Computed values

At the rVV10 level, W2O2I3Br5 [P1] shows a formation energy of -1.12 eV per atom. According to PBEsol, W2Ag [Fmmm] has a formation energy of 0.41 eV per atom. According to PBEsol, Cd5SSeTe3 [R3m] has a formation energy of -0.44 eV per atom. At the PET-MAD-S 1.6 (machine-learned potential) level, AgZn2Ga [R3m] shows a formation energy of 0.02 eV per atom. At the PBEsol level, Mg4NiGa [I422] shows a formation energy of -0.17 eV per atom. According to PBEsol, WPt4Al3 [P4/mmm] has a formation energy of -0.73 eV per atom. At the r²SCAN-L level, ZrRh2Cu [Fm-3m] shows a formation energy of -0.54 eV per atom. According to r²SCAN, LaPt [Cmcm] has a formation energy of -1.28 eV per atom. In experiments on LaPt (Cmcm), the formation enthalpy is -199 kJ/mol (298 K, high temperature calorimetry). According to SevenNet-0 (machine-learned potential), KAlSe2O8 [C2/m] has a formation energy of -1.39 eV per atom. At the HSE06 level, Ge3N2O3 [Cmcm] shows a formation energy of -0.80 eV per atom. At the vdW-DF-cx level, Zr2Sn2PtS10 [P-3m1] shows a formation energy of -1.07 eV per atom. According to PBEsol, KLi2Bi [R-3m] has a formation energy of -0.49 eV per atom. At the r²SCAN+SOC level, Sr2Au [Fm-3m] shows a formation energy of -0.55 eV per atom. At the r²SCAN+rVV10 level, W2Mo2Ge3Si5 [P4mm] shows a formation energy of -0.24 eV per atom. At the MS0 level, MgZn2S3 [R3m] shows a formation energy of -1.08 eV per atom. According to MS-B86bl, Ca2CdSbBi [Cmc21] (remark: doubtful: it includes the strain energy of another functional's geometry) has a formation energy of -0.74 eV per atom.